DFT results

When a surface Hf atom (bonded to 6 O, and to S of the adsorbate; 3.3 Å below the adsorbate-free surface's top heavy atom) beside intact adsorbed BuSH on amorphous HfO2 surface at a coverage of 6.7 OH per nm² (areal coverage of 0.84 per square nanometer) is calculated with r2SCAN+rVV10 (remark: one small patch, and a learned potential made the glass), the distance from Hf to its nearest bonded O neighbour is 1.99 angstrom, the distance from Hf to its farthest bonded O neighbor is 2.26 angstrom and the r(Hf_surf–S_ads) is 2.99 angstrom.